DFT results

Formula & Case & Method & Remark & Result \\
\hline
amorphous InGaZnO4 of low density (4.75 g/cm³) & O atom (neighbours Ga at 1.89 Å (which has 5 O), Zn at 1.97 Å (4 O), In at 2.04 Å (5 O)), defect-free, quenched sample 7 & LAK ΔSCF on r2SCAN geometries & not checked against measurements; a learned potential made the glass & O 1s core-level shift (CLS) from the mean O binding energy in the pristine film -0.34 eV \\
HfO$_{2}$ on Al$_{2}$O$_{3}$ (both amorphous) & O atom (bonded to 3 Hf at 2.04 to 2.36 Å; 4.7 Å from the defect's centre; 3.3 Å into the amorphous HfO2 from the interface) at an O vacancy (charge 0; 4.1 Å into the amorphous HfO2 from the interface) in a stack & HSE06 ΔSCF & atoms' shifts narrowly missed their lab check; one small model of the interface & O 1s XPS peak shift toward higher binding energy from the average position inside the amorphous HfO$_{2}$ before the defect is introduced -0.38 eV \\
OH-terminated m-HfO$_{2}$(-111) (terminal OH: 2.3 nm⁻², bridging OH: 2.3 nm⁻²) & O atom (bonded to H and C; donating an H bond to O) of intact adsorbed EtCOOH, coverage 0.76 per nm² & r2SCAN ΔSCF on r2SCAN+rVV10 geometries & not checked against measurements; at best metastable, as a reacted form is lower & core-level O 1s binding-energy shift (relative to O bonded to H and C in gaseous EtCOOH) -1.82 eV; initial-state part of the O 1s shift (relative to O bonded to H and C in gaseous EtCOOH) -0.09 eV; final-state (screening) part of the O 1s shift (relative to O bonded to H and C in gaseous EtCOOH) -1.73 eV \\
O/TiN(111) (1 ML in bulk-continuation N sites, 1/3 of the O present as OH) & O atom (bonded to Ti of the surface) of reacted N2O (split into N2 (with no bond to the surface) and O (on Ti)), coverage 1.08 per nm² & RPBE ΔSCF on r2SCAN+rVV10 geometries & not checked against measurements; an idealized termination; other products may be lower & O 1s binding energy shift relative to O bonded to N in gas-phase N$_{2}$O (work function of the adsorbate-free surface added) -9.11 eV \\
clean W(110) surface & O atom (in C6H15O3Si; bonded to C and Si, and to W of the surface; one of 2 alike) of reacted Si(OEt)4 (split into C6H15O3Si (on W) and C2H5O (on W)), coverage 0.88 per nm² & r2SCAN ΔSCF on r2SCAN+rVV10 geometries & not checked against measurements; other products may be lower & core-level O 1s binding-energy shift (relative to O bonded to C and Si in gaseous Si(OEt)4, after adding the adsorbate-free surface's work function) -0.43 eV; initial-state part of the O 1s shift (relative to O bonded to C and Si in gaseous Si(OEt)4, after adding the adsorbate-free surface's work function) 2.27 eV; final-state (screening) part of the O 1s shift (relative to O bonded to C and Si in gaseous Si(OEt)4, after adding the adsorbate-free surface's work function) -2.70 eV \\
monoclinic HfO$_{2}$(001) slab supported on non-crystalline SiO$_{2}$ & O atom (bonded to 2 Hf at 1.89 to 2.03 Å with an angle of 113°; 4.5 Å from the defect's centre; 0.3 Å into the monoclinic HfO2 from the interface) at an O vacancy with added 2 H (charge 0; 0.3 Å into the amorphous SiO2 from the interface) in a stack & HSE06 ΔSCF & atoms' shifts narrowly missed their lab check; one small model of the interface; atoms move off their sites & O 1s core-level shift relative to the mean binding energy inside the defect-free monoclinic HfO$_{2}$ -0.67 eV \\
amorphous In-Zn oxide (In:Zn = 1:3) & O atom (neighbours Zn at 1.90 Å (which has 4 O), Zn at 1.95 Å (4 O), Zn at 2.13 Å (4 O), In at 2.15 Å (6 O); 2.44 Å from the defect) at interstitial H (charge -1; as H on metal; nearest metals Zn at 1.7 Å, Zn at 1.7 Å, Zn at 2.6 Å, Zn at 2.6 Å and Zn at 2.7 Å) & HSE06 ΔSCF on r2SCAN geometries & not checked against measurements; a learned potential made the glass; usually not the lowest form at this charge; without the cell's charged background, about 0.2 eV higher per unit of positive charge & O 1s core-level shift (CLS) from the mean O binding energy in the pristine film -0.47 eV \\
A-La$_{2}$O$_{3}$ & (Si$_{\mathrm{La}}$–Va$_{\mathrm{La}}$) defect complex, charge -2, atom: O with 1 Si at 1.64 Å and 3 La at 2.55 to 3.21 Å, 1.6 Å from the defect & HSE06 ΔSCF on r2SCAN geometries & such values missed their lab check & O 1s BE shift referenced to the same crystallographic site in the pristine host 0.65 eV; ΔE$_{B}$(O 1s) relative to the perfect-crystal O site average 0.78 eV \\